[PBEsol ΔSCF on r2SCAN geometries] amorphous HfO2 between TiN(001) electrodes with 5.2 more O per nm², added Mg atom (bonded to 5 O at 1.91 to 2.08 Å; 3.1 Å into the amorphous HfO2 from the electrode's outer plane) at Mg on Hf's site (3.1 Å into the amorphous HfO2 from the electrode's outer plane) in a stack (remark: atoms' shifts narrowly missed their lab check; one small model of the interface; the stack has a lower, rebuilt form; the oxide's binding energies are probably too high): core-level Mg 2p binding energy (from the Fermi level, calibrated to one measured line) = 49.08 eV
[PBEsol ΔSCF on r2SCAN geometries] metal-insulator-metal stack (amorphous Al₂O₃, Mo(110) electrodes, O excess of 6.2 atoms/nm²), added Mg atom (bonded to 5 O at 1.93 to 2.33 Å; 2.5 Å into the amorphous Al2O3 from the electrode's outer plane) at Mg on Al's site (2.5 Å into the amorphous Al2O3 from the electrode's outer plane) in a stack (remark: atoms' shifts narrowly missed their lab check; one small model of the interface; the stack has a lower, rebuilt form; the oxide's binding energies are probably too high): core-level Mg 2p binding energy (from the Fermi level, calibrated to one measured line) = 49.17 eV